r2SCAN+rVV10 run on a single Al adatom on W(110), with half a layer of O in threefold hollows (2×1), including any reaction with the surface (remark: this method missed its lab check; it reacts with the surface, and a lower structure may well be missing) finished: binding energy against the free atom (positive if bound) = 3.35 eV
HISS run on zincblende gallium arsenide (F-43m, No. 216), Cu atom occupying a Ga lattice site, spin magnetic moments of 1 and 0 μB in charge states -1 and -2, respectively finished: mass-weighted displacement ΔQ between the charge states (-1/-2) = 1.98 amu^½ Å, largest displacement of an atom between the charge states (-1/-2) = 0.07 Å
B3LYP-D4/C-PCM run on first transition state in the aqueous cleavage of the Si-O bond of Si(CH3)2(OH)-OSiH3 (a cluster model of a low-k organosilicate) by OH⁻ with N(CH3)4⁺, 3 further explicit waters, etchant at 1 mol/L, its parts already together, associative path; at this point: Si-O forms finished: Si-O distance (bond to the leaving group) = 1.707 Å, magnitude of the imaginary frequency = 109 cm-1, Si-O distance (forming bond) = 2.493 Å, angle between the forming bond and the bond to the leaving group = 173 degrees
ωB97M-V//r2SCAN+rVV10 run on MeOH adsorbed on Si(100)-(2×1), with one Br on each dimer atom, coverage 0.85 per nm², intact (remark: not checked against measurements) finished: adsorption energy (negative if bound) = -0.26 eV
HSE06 at r2SCAN's lattice run on wurtzite aluminum nitride, Be atom occupying an Al lattice site complexed with a Be atom occupying an Al lattice site, Cs geometry, charge q = -1 finished: mean distance from Be to 3 N neighbours (for the defect's Be with the shorter distance to its nearest N) = 1.720 Å, mean distance from Be to 3 N neighbours (for the defect's Be with the longer distance to its nearest N) = 1.800 Å
r2SCAN+rVV10 run on α-cristobalite SiO2(101) with 4.9 single silanols per nm², reaction O-Ni(C5H5)* + H2O + H2O → O-Ni(OH)* + CpH + H2O (co-reactant's ligand exchange; following O-H* + NiCp2 → O-Ni(C5H5)* + CpH; the grafted Ni is bonded to one O of the surface), 1.63 nm² cell finished: Ni-C distance at the transition state (a bond that the reaction breaks, longest of 5) = 2.26 Å, lower bound on the transition state's imaginary frequency = 1118 cm-1
PBEsol run on substitutional Ti–V_Ru pair diffusion along the Σ3 (112)[1-10] symmetric tilt grain boundary in CsCl-type RuAl (remark: not checked against measurements; the defect's lowest form includes an antisite, and might come apart) finished: migration barrier (along [1-10]) = 2.89 eV, migration barrier (along [11-1]) = 3.81 eV
HSE06 ΔSCF on r2SCAN+rVV10 geometries run on hydroxylated wurtzite ZnO(0001) (5.6 bridging OH/nm²), C atom (bonded to H and 2 C; one of 5 alike) of intact adsorbed aniline, 0.92 nm⁻² coverage (remark: not checked against measurements; the slab has an unscreened polarization field; a bond of the surface opens) finished: core-level C 1s binding-energy shift (relative to C bonded to H and 2 C in gaseous aniline, a mean over 5 such atoms) = -1.43 eV